Computed values

rev-vdW-DF2+U predicts that EuAgCuGe2 (F222) has a density of states within about 0.4 eV of the Fermi level of 0.353 states/eV per atom, a spin polarisation near the Fermi level of 7.34 % and a largest spin moment on one atom of 6.703 μB.
optB86b-vdW predicts that neutral Zr_Nb in Zr2Nb (P4/nmm) (periodic cell with 24 atoms) has a density of states within about 0.4 eV of the Fermi level of 1.497 states/eV per atom.
DFT (r2SCAN) predicts that neutral Vac_La (site 2 of 2) in La2AgIn3 (P3m1) (periodic cell with 36 atoms) has a density of states within about 0.4 eV of the Fermi level of 0.509 states/eV per atom.
hybrid DFT (HSE06) gives Cd substituting for Mg in MgScIrPt (P4mm) (1 in 8) a density of states within about 0.4 eV of the Fermi level of 0.187 states/eV per atom.
DFT (PBEsol) predicts that Mg3Y3Rh2Zn (P31m) has a density of states within about 0.4 eV of the Fermi level of 0.652 states/eV per atom.
DFT (PBEsol) predicts that SnAu2SbBi2 (Cm) has a density of states within about 0.4 eV of the Fermi level of 0.360 states/eV per atom.
TM predicts that Ir2ZnAl (P4/mmm) has a density of states within about 0.4 eV of the Fermi level of 0.302 states/eV per atom.
hybrid DFT (HSE06) gives Ti8GaC4 (C2/m) a density of states within about 0.4 eV of the Fermi level of 0.402 states/eV per atom.
rev-vdW-DF2 predicts that Pt_Au in Au2CuSn3 (Cmcm) (with 25% platinum) has a density of states within about 0.4 eV of the Fermi level of 0.386 states/eV per atom.
HISS gives HfTi4NbN6 (Pm) a density of states within about 0.4 eV of the Fermi level of 0.303 states/eV per atom.
r2SCAN+D3(BJ) gives Sr_Nb in 2H-NbS2 (substitution level 1/8) (remark: doubtful: the cells may differ in a second way, such as a distortion that only some of them made, so their differences needn't come from the stated change) a density of states within about 0.4 eV of the Fermi level of 0.561 states/eV per atom.
DFT (PBEsol) predicts that a neutral Mg vacancy (next to 4 In and 6 Mg) in Mg7In2Ga (P3m1) (70-atom cell) has a density of states within about 0.4 eV of the Fermi level of 0.375 states/eV per atom.
DFT-LDA gives Pd_Ag (site 3 of 4) in Ag9ZnAl2 (P4/mmm) (substitution level 1/18) a density of states within about 0.4 eV of the Fermi level of 0.310 states/eV per atom.
TM predicts that C substituting for N in Hf2ZrAgN (P2/m) (1 in 6) has a density of states within about 0.4 eV of the Fermi level of 0.519 states/eV per atom.
rVV10 predicts that Au2Ag7 (P-62m) has a density of states within about 0.4 eV of the Fermi level of 0.276 states/eV per atom.
DFT (r2SCAN) predicts that neutral He_i in ZrIBr2 (Cmcm) (periodic cell with 32 atoms) (remark: doubtful: the cells may differ in a second way, such as a distortion that only some of them made, so their differences needn't come from the stated change) has a density of states within about 0.4 eV of the Fermi level of 0.505 states/eV per atom.
WC gives Au_Cu in Ag3Cu (P4/nmm) (with 25% gold) a density of states within about 0.4 eV of the Fermi level of 0.273 states/eV per atom.
DFT (PBEsol) predicts that neutral Vac_Mg (next to 12 Mg) in Mg14NbGa (P-6m2) (periodic cell with 32 atoms) (remark: doubtful: the average over energy may be far from the value at the Fermi level itself, and can even change the other way) has a density of states within about 0.4 eV of the Fermi level of 0.475 states/eV per atom.
r2SCAN+rVV10 gives neutral Vac_Ti (8-fold site) in Ti3Co5B2 (P4/mbm) (periodic cell with 40 atoms) a density of states within about 0.4 eV of the Fermi level of 0.510 states/eV per atom.
r2SCAN+rVV10 gives Ta4CoAl (P4/mcc) a density of states within about 0.4 eV of the Fermi level of 0.777 states/eV per atom.
hybrid DFT (HSE06) predicts that neutral Vac_Mg in BaMgCu (P4/nmm) (periodic cell with 24 atoms) has a density of states within about 0.4 eV of the Fermi level of 0.611 states/eV per atom.
hybrid DFT (HSE06) gives V4InC2As (P-6m2) a density of states within about 0.4 eV of the Fermi level of 0.437 states/eV per atom.
DFT-LDA gives PdNi2Si2 (P4/mbm) a density of states within about 0.4 eV of the Fermi level of 0.187 states/eV per atom.
hybrid DFT (HSE06) gives neutral Ti_Rh (site 2 of 3) in ScTi4Rh5 (P4/mmm) (periodic cell with 40 atoms) a density of states within about 0.4 eV of the Fermi level of 0.597 states/eV per atom.
DFT (PBEsol) gives TiRu5Al4 (P4/mmm) a density of states within about 0.4 eV of the Fermi level of 0.670 states/eV per atom.
optB88-vdW gives As_Te (site 2 of 3) in 1T'-TaTe2 (substitution level 1/18) (remark: doubtful: the cells may differ in a second way, such as a distortion that only some of them made, so their differences needn't come from the stated change) a density of states within about 0.4 eV of the Fermi level of 0.402 states/eV per atom.
DFT-LDA gives RuB2 (Pmmn) a density of states within about 0.4 eV of the Fermi level of 0.252 states/eV per atom.
DFT (PBEsol) gives Sc2Mn3Al (R-3m) a density of states within about 0.4 eV of the Fermi level of 0.984 states/eV per atom.
HSE03 predicts that Ag_In in hexagonal Ni3In (substitution level 1/6) (remark: doubtful: the cells may be in different spin or electronic states, so their differences needn't come from the stated change) has a density of states within about 0.4 eV of the Fermi level of 0.351 states/eV per atom, a spin polarisation near the Fermi level of -29.42 %, a net spin moment of the cell of 12.2 μB and a largest spin moment on one atom of 0.801 μB.
HISS predicts that neutral H_i in La3IrAu (Cmcm) (periodic cell with 30 atoms) has a density of states within about 0.4 eV of the Fermi level of 0.682 states/eV per atom.
DFT (PBEsol) predicts that As_Si in CrB-type YSi (substitution level 1/16) has a density of states within about 0.4 eV of the Fermi level of 0.528 states/eV per atom.
DFT (r2SCAN) gives a neutral vanadium antisite on the Nb site in NbVMo2 (Fm-3m) (periodic cell with 32 atoms) a density of states within about 0.4 eV of the Fermi level of 0.752 states/eV per atom.